Calculated properties

| compound | symmetry | case | theory | remark | result |
|---|---|---|---|---|---|
| wurtzite AlN | P63mc | C on N's site next to Ge on Al's site, charge +1, spin 1/2, about Cs symmetry | DD-PBE0 on HSE06 geometries | - | net spin on all the Al atoms 0.11 electrons; net spin on all the C atoms 0.61 electrons; net spin on all the Ge atoms 0.00 electrons; net spin on all the N atoms 0.28 electrons |
| corundum (Al2O3) | - | pair made of Al-site Zn and O-site F, charge state -1, total spin 1/2, approximate point group C1 | DD-PBE0 on HSE06 geometries | this charge is never the stable one | net spin on all the Al atoms 0.27 electrons; net spin on all the F atoms 0.16 electrons; net spin on all the O atoms 0.35 electrons; net spin on all the Zn atoms 0.23 electrons |